Computed values

Dy$_4$GaSbS$_9$ [#41] (at the r²SCAN equilibrium geometry) was studied in G0W0@r2SCAN (remark: 4f levels left out), where its calculated bandgap energy equals 3.49 eV. Experiment gives Dy4GaSbS9 (Aea2) a band gap of 2.58 eV (orthorhombic).

RbBi2 [Fd-3m] was studied in LAK, where its average volume per atom equals 39.7 Å^3/atom.

Within mTASK, CaSiN$_2$ [#61] (at the r²SCAN equilibrium geometry) is found to have a calculated bandgap energy of 5.37 eV. As measured, CaSiN2 (Pbca) has an optical gap of 4.16 eV (orthorhombic, powder, diffuse reflection spectrum).

Ba$_{2}$CuO$_{6}$Te [#12] was studied in PBE0 (remark: the highest of several in any direction), where its longitudinal-optical (LO) phonon frequency at the Brillouin zone center equals 750 cm-1.